Formula	Space group	Method	Result
Ca₁₁(CN₂)₂N₆	P4₂/mnm	r2SCAN+SOC	spin splitting of the valence band 0.00 meV; k-linear spin-splitting coefficient of the valence band 0.00 eV Å; magnitude of the conduction-band spin splitting 0.00 meV; conduction-band spin-splitting coefficient α 0.00 eV Å
VNCl4	P-1	r2SCAN+SOC	spin splitting of the valence band 0.00 meV; k-linear spin-splitting coefficient of the valence band 0.00 eV Å; magnitude of the conduction-band spin splitting 0.00 meV; conduction-band spin-splitting coefficient α 0.00 eV Å
Pa₂N₃H	C2/m	r2SCAN+SOC	spin splitting of the valence band 0.00 meV; k-linear spin-splitting coefficient of the valence band 0.00 eV Å; magnitude of the conduction-band spin splitting 0.00 meV; conduction-band spin-splitting coefficient α 0.00 eV Å
CsMgPdF5	Imma	r2SCAN+SOC	spin splitting of the valence band 0.00 meV; k-linear spin-splitting coefficient of the valence band 0.00 eV Å; magnitude of the conduction-band spin splitting 0.00 meV; conduction-band spin-splitting coefficient α 0.00 eV Å
cubic perovskite RbHgF3	Pm-3m	r2SCAN+SOC	spin splitting of the valence band 0.00 meV; k-linear spin-splitting coefficient of the valence band 0.00 eV Å; magnitude of the conduction-band spin splitting 0.00 meV; conduction-band spin-splitting coefficient α 0.00 eV Å
SrMgZn₂O₄	I4̄2m	r2SCAN+SOC	spin splitting of the valence band 0.00 meV; magnitude of the conduction-band spin splitting 0.00 meV
Sr₂GeO₄	Pna2₁	r2SCAN+SOC	spin splitting of the valence band 0.00 meV; magnitude of the conduction-band spin splitting 0.00 meV
CuAlCOCl₄	P1̄	r2SCAN+SOC	spin splitting of the valence band 0.00 meV; k-linear spin-splitting coefficient of the valence band 0.00 eV Å; magnitude of the conduction-band spin splitting 0.00 meV; conduction-band spin-splitting coefficient α 0.00 eV Å